Task: estimate the DFT (PBEsol) result for Se incorporated on the O sublattice (next to 2 Ca and 3 Ti) in CaTi$_2$O$_4$ in Cmcm, No. 63 (1 in 24).
Answer: density of states within about 0.4 eV of the Fermi level 0.427 states/eV per atom

Task: estimate the BLYP result for Ru$_7$Ni$_3$ in P$\bar{6}$m2, No. 187.
Answer: density of states within about 0.4 eV of the Fermi level 1.268 states/eV per atom, spin polarisation near the Fermi level -17.37 % and largest spin moment on one atom 0.573 μB

Task: estimate the r2SCAN+rVV10 result for HfNbTi2O8 in Immm.
Answer: density of states within about 0.4 eV of the Fermi level 0.286 states/eV per atom, spin polarisation near the Fermi level 62.70 % and largest spin moment on one atom 0.296 μB

Q: What does hybrid DFT (HSE06) give for neutral interstitial N in Hf$_3$Zr$_4$TiN$_8$ in Cm, No. 8 (48-atom cell)?
A: The density of states within about 0.4 eV of the Fermi level is 0.265 states/eV per atom.

Q: What does DFT (LDA) give for PdAu$_2$Ag$_5$ in Pbam, No. 55?
A: The density of states within about 0.4 eV of the Fermi level is 0.293 states/eV per atom.

Task: estimate the AM05 result for a neutral Zr vacancy in Mg$_3$Zr in P6$_3$/mmc, No. 194 (24-atom cell).
Answer: density of states within about 0.4 eV of the Fermi level 0.744 states/eV per atom

Q: What does r2SCAN+D3(BJ) give for Hf$_2$TaSe$_4$Te$_2$ in P3m1, No. 156?
A: The density of states within about 0.4 eV of the Fermi level is 0.309 states/eV per atom.

Task: estimate the hybrid DFT (HSE06) result for P incorporated on the O sublattice in Fe$_3$O$_4$ in I4$_1$/amd, No. 141 (1 in 16).
Answer: density of states within about 0.4 eV of the Fermi level 0.098 states/eV per atom, spin polarisation near the Fermi level -73.44 %, net spin moment of the cell 47 μB and largest spin moment on one atom 4.114 μB

Q: What does DFT (r2SCAN) give for O incorporated on the N sublattice (next to 4 Hf and 2 Zr) in ordered Hf$_{1.5}$Zr$_{0.5}$N in C2/m, No. 12 (1 in 12)?
A: The density of states within about 0.4 eV of the Fermi level is 0.606 states/eV per atom.

Q: What does DFT (LDA) give for PdTa$_2$S$_4$TeSe in Cm, No. 8?
A: The density of states within about 0.4 eV of the Fermi level is 0.168 states/eV per atom.

Task: estimate the optPBE-vdW result for Bi incorporated on the W sublattice in NbWMo$_6$ in P4/mmm, No. 123 (1 in 4).
Answer: density of states within about 0.4 eV of the Fermi level 0.570 states/eV per atom

Task: estimate the hybrid DFT (HSE06) result for Pd incorporated on the Au sublattice (next to 4 Al and 9 Au) in Au$_7$Al$_5$ in C2/m, No. 12 (1 in 21).
Answer: density of states within about 0.4 eV of the Fermi level 0.213 states/eV per atom

Q: What does DFT (r2SCAN) give for Hf incorporated on the Yb sublattice (20-fold site) in YbCuAl$_2$ in C2/m, No. 12 (1 in 9) (remark: doubtful: two programs disagree under PBEsol)?
A: The density of states within about 0.4 eV of the Fermi level is 2.227 states/eV per atom.

Task: estimate the BEEF-vdW result for Ga incorporated on the Ta sublattice (site 1 of 3) in 4H(a)-TaSe$_2$ (6.25% Ga).
Answer: density of states within about 0.4 eV of the Fermi level 0.639 states/eV per atom

Q: What does hybrid DFT (HSE06) give for Nb substituting for Ti in TiMo3Si2C6 in P3m1 (1 in 4)?
A: The density of states within about 0.4 eV of the Fermi level is 0.313 states/eV per atom.

Task: estimate the DFT (PBEsol) result for Au substituting for Mn in MnAl in Pm-3m (1 in 16).
Answer: density of states within about 0.4 eV of the Fermi level 0.940 states/eV per atom, spin polarisation near the Fermi level -72.02 %, net spin moment of the cell 26.38 μB and largest spin moment on one atom 2.298 μB

Task: estimate the DFT (r2SCAN) result for S incorporated on the N sublattice in Ti$_3$Zn$_3$N in Fd$\bar{3}$m, No. 227 (1 in 4).
Answer: density of states within about 0.4 eV of the Fermi level 0.664 states/eV per atom

Q: What does BEEF-vdW give for YNi6Ge6 in P-31m?
A: The density of states within about 0.4 eV of the Fermi level is 0.552 states/eV per atom.

Task: estimate the DFT (r2SCAN) result for neutral interstitial Rh in BaRh$_2$Zn$_2$ in I4/mmm, No. 139 (25-atom cell).
Answer: density of states within about 0.4 eV of the Fermi level 0.470 states/eV per atom

Task: estimate the DFT (PBEsol) result for CuSbF6 in Fm-3m.
Answer: density of states within about 0.4 eV of the Fermi level 0.305 states/eV per atom, spin polarisation near the Fermi level -33.02 % and largest spin moment on one atom 0.168 μB

Task: estimate the SOGGA result for Pd substituting for Cu in TaPtCu4 in F-43m (1 in 16).
Answer: density of states within about 0.4 eV of the Fermi level 0.456 states/eV per atom

Task: estimate the DFT (r2SCAN) result for Ta incorporated on the Hf sublattice (site 2 of 2) in TiHf$_2$NbO$_8$ in Pmm2, No. 25 (1 in 4).
Answer: density of states within about 0.4 eV of the Fermi level 0.133 states/eV per atom

Q: What does HSE12 give for S incorporated on the O sublattice (site 1 of 3) in gamma-Ti$_3$O$_5$ (1 in 20) (remark: doubtful: the average over energy may be far from the value at the Fermi level itself, and can even change the other way)?
A: The density of states within about 0.4 eV of the Fermi level is 0.173 states/eV per atom.

Q: What does DFT (LDA) give for Sn substituting for Ge in L12 Ni3Ge in Pm-3m (1 in 8)?
A: The density of states within about 0.4 eV of the Fermi level is 0.716 states/eV per atom.